Within r2SCAN+rVV10, V3Sb2 (space group P21/m) is found to have a density of 7.28 g/cm³, a cohesive energy of 4.32 eV/atom and a states at Fermi level of 0.248 per eV per atom. As measured, V3Sb2 (Fe3Sn2 type, R-3m) has a density of 7.27 g/cm³ (X-ray density, X-ray diffraction). Within r2SCAN meta-GGA, Y7Mg2H10 (space group I4/mmm) is found to have a density of 3.92 g/cm³, an energy above competing phases of 11 meV/atom, a cohesive energy of 3.57 eV/atom and a states at Fermi level of 0.38 per eV per atom. Within r2SCAN meta-GGA, InZr₂TiN₅ (space group Cmc2₁, no. 36) is found to have a density of 6.51 g/cm³, an energy above competing phases of 110 meV/atom and a cohesive energy of 6.00 eV/atom. Within r2SCAN+rVV10, RuVO₅ (space group Pnma, no. 62) is found to have a density of 4.21 g/cm³ and a cohesive energy of 5.44 eV/atom. Ta₅C₃ (space group C2/m, no. 12) was studied in r2SCAN meta-GGA, where its density equals 14.84 g/cm³, its energy above competing phases equals 63 meV/atom, its cohesive energy equals 8.47 eV/atom and its states at Fermi level equals 0.30 per eV per atom. CuMgCrTe₃ (space group P3m1, no. 156) was studied in r2SCAN+rVV10, where its density equals 6.04 g/cm³, its energy above competing phases equals 83 meV/atom, its cohesive energy equals 3.36 eV/atom and its states at Fermi level equals 0.16 per eV per atom. W₃N₅ (space group Pbca, no. 61) was studied in r2SCAN meta-GGA, where its density equals 11.50 g/cm³, its energy above competing phases equals 52 meV/atom, its cohesive energy equals 6.46 eV/atom and its states at Fermi level equals 0.07 per eV per atom. In experiments on W0.6N (alloy, δ_H^IV, P63), the density is 10.63 g/cm³ (film, X-ray density from approximate composition). Within r2SCAN+rVV10, Ag4Se (space group P21) is found to have a density of 9.04 g/cm³, an energy above competing phases of 19 meV/atom, a cohesive energy of 3.13 eV/atom and a states at Fermi level of 0.14 per eV per atom. Within r2SCAN+rVV10, SnNb₂O₅ (space group P1, no. 1) is found to have a density of 5.71 g/cm³, an energy above competing phases of 55 meV/atom, a cohesive energy of 6.42 eV/atom and a states at Fermi level of 0.07 per eV per atom. Within r2SCAN+rVV10, FeTe₄ (space group P2₁/c, no. 14) is found to have a density of 7.10 g/cm³, an energy above competing phases of 83 meV/atom, a cohesive energy of 2.97 eV/atom and a states at Fermi level of 0.47 per eV per atom. Within r2SCAN meta-GGA, AlIrO₃ (space group P6₃/mmc, no. 194) is found to have a density of 8.92 g/cm³, an energy above competing phases of 124 meV/atom and a cohesive energy of 5.81 eV/atom. Within r2SCAN+rVV10, CuCdSi₃As₅ (space group P2₁, no. 4) is found to have a density of 4.87 g/cm³, an energy above competing phases of 16 meV/atom and a cohesive energy of 3.64 eV/atom. LuZn₁₁ (space group Pm-3m, no. 221) was studied in r2SCAN meta-GGA, where its density equals 8.08 g/cm³, its energy above competing phases equals -4 meV/atom, its cohesive energy equals 1.90 eV/atom and its states at Fermi level equals 0.21 per eV per atom. Ta₂WMn₅Al (space group Imma, no. 74) was studied in r2SCAN meta-GGA, where its density equals 11.26 g/cm³, its energy above competing phases equals 43 meV/atom, its cohesive energy equals 4.95 eV/atom and its states at Fermi level equals 0.79 per eV per atom. Within r2SCAN+rVV10, SrV₃NSe₄ (space group Pmmn, no. 59) is found to have a density of 5.32 g/cm³, an energy above competing phases of 94 meV/atom and a cohesive energy of 4.91 eV/atom. Within r2SCAN meta-GGA, Sc₂B₃N₅ (space group P2₁, no. 4) (spin polarization neglected) is found to have a density of 3.00 g/cm³ and a cohesive energy of 6.62 eV/atom. Ta21Os8C18 (space group P-1) (no spin) was studied in r2SCAN meta-GGA, where its density equals 16.06 g/cm³, its cohesive energy equals 8.38 eV/atom and its states at Fermi level equals 0.402 per eV per atom. SnNbSe₄ (space group P2/m, no. 10) was studied in r2SCAN+rVV10, where its density equals 6.04 g/cm³, its energy above competing phases equals 28 meV/atom, its cohesive energy equals 4.21 eV/atom and its states at Fermi level equals 0.12 per eV per atom. Mn₅AgGe₄ (space group P4/nmm, no. 129) was studied in r2SCAN meta-GGA, where its density equals 6.86 g/cm³, its energy above competing phases equals 135 meV/atom, its cohesive energy equals 3.47 eV/atom and its states at Fermi level equals 0.39 per eV per atom. Within r2SCAN meta-GGA, Sc₂Rh (space group I4/mcm, no. 140) is found to have a density of 5.34 g/cm³, an energy above competing phases of 29 meV/atom, a cohesive energy of 5.20 eV/atom and a states at Fermi level of 1.01 per eV per atom. Within r2SCAN+rVV10, Y₂ZrN₂S₂ (space group P2/c, no. 13) is found to have a density of 4.73 g/cm³, an energy above competing phases of 31 meV/atom and a cohesive energy of 6.50 eV/atom. Co₄Fe₈V₃O₁₈(PO₄)₃ (space group C2, no. 5) was studied in r2SCAN+U, where its density equals 4.20 g/cm³. In₂Cr₂O₇ (space group Cc, no. 9) was studied in r2SCAN meta-GGA, where its density equals 6.24 g/cm³, its energy above competing phases equals 81 meV/atom and its cohesive energy equals 4.83 eV/atom. NaCu₃Mg₂Ru₂O₁₂ (space group Pn-3, no. 201) was studied in r2SCAN+U, where its density equals 5.42 g/cm³.